DFT results

a single Co adatom on Ir(111) under 1.5% of biaxial tension
functional: transition-state theory on PBEsol with r2SCAN+rVV10's prefactor
remark: not checked against measurements
per-path rate constant for hopping in the lowest-barrier direction at 25 °C: 3e+06 s⁻¹
per-path rate constant for hopping in the lowest-barrier direction at 100 °C: 4.7e+07 s⁻¹
per-path rate constant for hopping in the lowest-barrier direction at 250 °C: 1.1e+09 s⁻¹
per-path rate constant for hopping in the lowest-barrier direction at 400 °C: 6e+09 s⁻¹

SiF4 adsorbed on Si(110)-(1×1)-H with monolayer H termination of the top Si atoms, molecular adsorption, coverage 0.80 nm⁻²
functional: r2SCAN+rVV10
minimum non-bonding separation of adsorbate Si from surface H: 2.89 angstrom
maximum change in Si–F bond length upon adsorption: 0.002 angstrom

In-Ga-Zn oxide (amorphous, 3:1:1 metal atomic ratio), In atom (bonded to 6 O; to 5 O without the defect; 3.77 Å from the defect) at an O vacancy holding one H (charge -1; as H on metal; the missing O was bonded to 2 In and 2 Zn; nearest metals Zn at 1.7 Å, In at 2.2 Å, Zn at 2.3 Å, In at 2.6 Å and Zn at 3.7 Å)
functional: HSE06 on r2SCAN geometries
remark: such values missed their lab check, which had only other elements; a learned potential made the glass; it may ionize in a larger cell; metals trap two of the electrons, and in HSE06 such forms are almost never as stable as charge +1
¹¹⁵In nuclear quadrupole coupling constant (C_Q): 258 MHz

sinoite (N2OSi2), vanadium incorporated on the Si sublattice, charge -2, spin 3/2, about C1 symmetry, nucleus: Si with 1 O at 1.65 Å and 3 N at 1.65 to 1.76 Å, 2.99 Å from the atom with the most spin
functional: PBEsol on HSE06 geometries
atomic spin population (Voronoi partitioning): 0.028 electrons